Computed values

Formula, Space group, Case, Method, Remark, Result
amorphous In-Ga-Zn-O (In:Ga:Zn = 1:4:1), -, "O atom (bonded to 2 Ga and 2 Zn; 2.98 Å from the defect) at an O vacancy holding one H (charge +1; as H on metal; the missing O was bonded to 3 Ga; nearest metals Ga at 1.8 Å, Ga at 2.0 Å, Ga at 2.2 Å, Ga at 3.1 Å and Zn at 3.1 Å)", LAK on r2SCAN geometries, such values missed their lab check; a learned potential made the glass, ¹⁷O quadrupole coupling constant (C_Q) -3.15 MHz
gas-phase ion-pair formation e⁻ + Ru(Me-amd)(CO) → Ru(Me-amd)⁻ + CO⁺ + e⁻, -, "Me-amd: N,N'-dimethylacetamidinato", PBE0-D3(BJ)//ωB97X-D3(BJ), not checked against measurements, thermodynamic threshold energy at 0 K 16.21 eV
Si-H cleavage reaction between the HF₂⁻ anion and SiGe in aqueous media (cluster model: Si(GeH₃)(SiH₃)(OH)-H), -, "1 M etchant, 3 more waters treated explicitly, associative channel", PBE0-D3(BJ)/SMD//B3LYP-D4, this method missed its lab check, "effective activation Gibbs energy at 25 °C (maximum rise above the lowest preceding minimum, reactants included) 52.9 kJ mol⁻¹; log10 of the per-bond transition state theory rate in s⁻¹ at 25 °C in 1 M etchant 3.5"
gas-phase ion-pair formation e⁻ + Ru(CO)4(CNMe) → Ru(CO)3(CNMe)⁻ + CO⁺ + e⁻, -, CNMe: methyl isocyanide, r2SCAN-D4//ωB97X-D3(BJ), not checked against measurements, thermodynamic threshold energy at 0 K 13.77 eV
gas-phase reaction Zr(NEt2)4 → Zr(NEt2)3 + NEt2, -, -, ωB97M-V//PBE0-D3(BJ), not checked against measurements, BDE at 298 K 371.0 kJ mol⁻¹; G(products) − G(reactants) at 298 K and 1 bar 309 kJ mol⁻¹; G(products) − G(reactants) at 500 K and 1 bar 265 kJ mol⁻¹; G(products) − G(reactants) at 700 K and 1 bar 223 kJ mol⁻¹
diamond cubic Si, Fd-3m, Te on Si's site, DD-RSH-CAM, a further charge may be stable, "maximum stable charge state, q_max 2 e; lower end of the stable charge-state range 0.00 e"
CH₃C(O)CHCCH₂ on the Al/Sc-terminated (111) surface of Al₃Sc, -, -, rev-vdW-DF2, -, "d(C_ads–Al_surf), shortest 2.03 Å; d(C_ads–Sc_surf), shortest 2.27 Å; d(O_ads–Al_surf), shortest 1.89 Å; d(O_ads–Sc_surf), shortest 2.15 Å; d_max(C-C) within the adsorbate 1.54 Å; d_C–O of the adsorbed species 1.38 Å"
titanium adatom defect on an unsupported buckled honeycomb arsenic monolayer, -, -, rev-vdW-DF2, such values missed their lab check, ε(0/−) − E_v 1.56 eV; E_c − ε(0/−) 0.00 eV; CTL (0/-1) w.r.t. vacuum -3.93 eV